Calculated properties

- underdense amorphous InGaZnO4 of density 4.75 g/cm³, Zn atom (bonded to 3 O at 1.82 to 2.02 Å), pristine, quenched model 8: HSE06 on r2SCAN geometries (remark: such values missed their lab check; a learned potential made the glass) quadrupole coupling C_Q of ⁶⁷Zn 55.1 MHz
- gas-phase dissociation PH2(SMe) → PH(SMe) + H: r2SCAN-D4//ωB97X-D3(BJ) (remark: not checked against measurements) bond dissociation energy at 0 K 2.97 eV
- gaseous n-C4F9, name: nonafluorobutyl radical: ωB97M-V//ωB97X-D3(BJ) change in the cation's energy on relaxing from the neutral's geometry -1.33 eV, change in the anion's energy on relaxing from the neutral's geometry -1.00 eV
- aqueous cleavage of the Si-O bond of C6H18O3Si3 (SMILES C[Si]1(C)O[Si](C)(C)[O:2][Si:1](C)(C)O1, between its mapped atoms) by water, +3 explicit H2O, pure H2O, direct, no adduct: r2SCAN-D4/SMD//B3LYP-D4 (remark: this method missed its lab check) Gibbs energy barrier at 25 °C (largest rise from the reactants or any minimum reached first) 129.1 kJ/mol, log10 of the Eyring rate per bond in s⁻¹ (25 °C, in pure water) -9.8
- gaseous SiHBrI, name: bromoiodosilyl radical: ωB97X-D3(BJ) Hirshfeld charge on the Si atom 0.20 e, Hirshfeld charge on the H atom -0.05 e, Hirshfeld charge on the Br atom -0.09 e, Hirshfeld charge on the I atom -0.05 e, Hirshfeld spin population on the Si atom 0.67, Hirshfeld spin population on the H atom 0.07
- amorphous In-Ga-Zn-O (In:Ga:Zn = 2:1:3), In atom (bonded to 5 O; to 6 O without the defect; 3.76 Å from the defect) at an O vacancy (charge 0; the missing O was bonded to 1 In, 1 Ga and 2 Zn; nearest metals Zn at 1.7 Å, In at 1.7 Å, Ga at 2.0 Å, Zn at 2.4 Å and Zn at 3.5 Å): HSE06 on r2SCAN geometries (remark: such values missed their lab check, which had only other elements; a learned potential made the glass; it may ionize in a larger cell; includes a lasting rearrangement of the glass) quadrupole coupling C_Q of ¹¹⁵In 154 MHz
- amorphous Si3N4 with surface densities of 4.3 NH2 and 4.3 NH per nm², reaction [C2H3O2]* + Ru(acac)3 → acac* + [C2H3O2]Ru(acac)2 (Ru(acac)3 = tris(acetylacetonato)ruthenium) at a full inhibitor layer of acetic acid (bound by AcOH + NH2* → C2H3O2* + NH3; 4.3 per nm²), 1.16 nm² supercell: r2SCAN+rVV10 (remark: not checked against measurements; from a constrained structure, not a true saddle; its edge-sharing tetrahedra may be unusually reactive; one patch of a glass that a learned potential made; the slab has a lower form) transition-state energy (relative to the separated reactants) 3.10 eV
- zinc-blende SiGe in F-43m, Pt on Si's site, an ordered alloy, net spin 1 μB at charge -1 and 0 μB at charge -2: HISS (remark: the same atoms are lower as another defect; the spin is unsure; such barriers missed their lab check, and real ones can be far lower) classical capture barrier from the configuration-coordinate curves (electron capture at charge -1) 0.01 eV, Marcus capture barrier (electron capture at charge -1) 0.01 eV, Marcus capture barrier (hole capture at charge -2) 2.07 eV
- the aqueous conversion of [MoO2F2(H2O)2] (distorted octahedral, singlet) to [MoO2F2(H2O)] (trigonal bipyramidal, singlet), balanced by liquid water: PBE0-D3(BJ)/SMD//B3LYP-D4 with no outer waters (remark: not checked against measurements) standard Gibbs energy change at 25 °C 10.2 kJ/mol
- GaN(0001)-2x2 (N adatoms, otherwise H-covered), reaction NH2* + H* → NH3(g) (recombinative desorption) at an adatom and the nearest rest atom (N-H and Ga-NH2), 1.05 nm² surface cell: r2SCAN+rVV10 (remark: not checked against measurements) reaction energy (to the separated products) 3.22 eV, reaction energy (to the adsorbed products, before desorption) 1.63 eV, desorption energy of the gaseous product 1.58 eV
- gas-phase ion-pair formation e⁻ + SbH2Me → SbHMe⁺ + H⁻ + e⁻: ωB97M-V//ωB97X-D3(BJ) (remark: not checked against measurements) thermochemical threshold energy at 0 K 10.01 eV
- Mo(110), with half a layer of O in threefold hollows (2×1), surface Mo atom (bonded to O and 10 Mo, and to F and N of the adsorbate; 1.1 Å below the adsorbate-free surface's top heavy atom) beside reacted NF3 (split into N (on Mo) and 3 × F (on Mo)), coverage 0.89 per nm²: r2SCAN+rVV10 (remark: other products may be lower) bond length Mo-O 2.05 Å, shortest bond length Mo-Mo 2.52 Å, longest bond length Mo-Mo 3.29 Å, bond length Mo-F (to the adsorbate) 2.08 Å, bond length Mo-N (to the adsorbate) 2.44 Å
- product adduct in the gas-phase ligand-exchange reaction of In(CH3)3 with AlH3 to give InH(CH3)2 and AlH2(CH3), spin multiplicity 1: r2SCAN-D4//ωB97X-D3(BJ) (remark: not checked against measurements) enthalpy at 298 K relative to the separated reactants -156.1 kJ/mol
- amorphous In-Ga-Zn oxide (In:Ga:Zn = 5:1:6), O atom (neighbours Ga at 1.88 Å (which has 4 O), Zn at 2.02 Å (4 O), In at 2.15 Å (6 O), Zn at 2.19 Å (5 O)), defect-free, quenched sample 2: r2SCAN ΔSCF (remark: not checked against measurements; a learned potential made the glass) core-level O 1s binding-energy shift (relative to its element's mean in the defect-free film) 0.21 eV
- first transition state in the aqueous oxidation of the Ge-Si bond of Ge(SiH3)(OH)2-SiH3 (a cluster model of SiGe) by HO2⁻, 2 further explicit waters, etchant at 1 mol/L, multistep oxidation; at this point: Ge-O forms: ωB97M-V/SMD//B3LYP-D4 Ge-Si Wiberg bond order (bond to the leaving group) 0.93, intrinsic atomic orbital charge on the central Ge 0.86 e, intrinsic atomic orbital charge on the leaving Si 0.39 e, Ge-O Wiberg bond order (forming bond) 0.10
- isolated neutral P–S atom pair, zero of energy at infinitely separated atoms, lowest electronic state obtained: scalar-relativistic ωB97M-V (remark: not checked against measurements) interaction energy (0.4 Å apart) 1160.0 eV, interaction energy (0.45 Å apart) 841.7 eV, interaction energy (0.5 Å apart) 621.6 eV, interaction energy (0.6 Å apart) 361.0 eV, interaction energy (0.7 Å apart) 225.7 eV, interaction energy (0.8 Å apart) 149.0 eV
- dissociative electron capture by gaseous SiCl2(NH3) to form atomic chlorine and SiCl(NH3)⁻ (a loose cluster of fragments): ωB97M-V//ωB97X-D3(BJ) (remark: not checked against measurements) thermochemical threshold energy at 0 K 4.06 eV
- bare (100)-oriented copper surface, ordered monolayer of the phosphonic acid C10H6F17O3P (R-PO(OH)2 → RPO3H* + ½ H2, R = 1H,1H,2H,2H-perfluorodecyl), molecular coverage 2.25 nm⁻², 1 per periodic cell: rev-vdW-DF2 (remark: not checked against measurements) reaction energy per molecule (from the uncoated surface and the gas, negative if favourable) -2.08 eV, reaction energy per area (from the uncoated surface and the gas, negative if favourable) -4.7 eV/nm², work function of the uncoated surface 4.81 eV
- dissociation of adsorbed CH3NCNCH2 into adsorbed CH3NCN and CH2 on the Si-terminated CoSi2(111) surface: optB88-vdW//rev-vdW-DF2 (remark: not checked against measurements) reaction energy (each species adsorbed separately) -0.11 eV
- Σ17 (410)[001] symmetric tilt grain boundary in CsCl-type RuAl: r²SCAN (remark: not checked against measurements; a lower structure may exist) grain boundary energy 1.446 J/m², excess volume per area 0.29 Å
- pseudomorphic Ti overlayer on Os(0001): RPBE (remark: the same calculation in r2SCAN+rVV10 missed its lab check on wetting) energy per atom to add monolayer 1 from the unstrained bulk metal (negative if it wets) -0.37 eV, energy per atom to add monolayer 2 from the unstrained bulk metal 0.09 eV, energy per atom to add monolayer 3 from the unstrained bulk metal 0.16 eV, change in surface energy from the first monolayer, against the bulk metal -0.90 J/m², binding energy per atom of the first monolayer against free atoms (positive if bound) 5.18 eV, energy per atom to bury the first monolayer under the substrate's top layer -0.28 eV
- the reaction SiIN(C(CH3)(NCH(CH3)2))(CH(CH3)2)* → SiN(C(CH3)(NCH(CH3)2))(CH(CH3)2)* + I* on Co/Si-terminated CoSi(100): rev-vdW-DF2 (remark: this method missed its lab check) activation barrier from the adsorbed reactant 0.15 eV
- polar orthorhombic (Pca21) ZrO2 with Y on 12.5% of the cation sites and compensating vacancies on 3.12% of the O sites, single-domain (111) epitaxial film at 0% in-plane biaxial strain, single Zr28Y4O62 SQS, 1 ∥ long axis, 3 ∥ polarization defined relative to the fluorite phase: r²SCAN (remark: not checked against measurements; a more distorted form of the stress-free polar phase is lower) piezoelectric constant d33,f of a clamped film (along its normal) -0.57 pm/V
- ruthenium (Ru) in P63/mmc, suspended (10-10)-oriented film, 1.88 nm in thickness,, 16 atomic layers thick, outermost Ru layer on each side 0.78 Å from the subsurface layer before relaxation: PBEsol on rescaled r2SCAN geometries (remark: functionals differ widely on its moments) density of states at the Fermi level 1.04 states/(eV atom)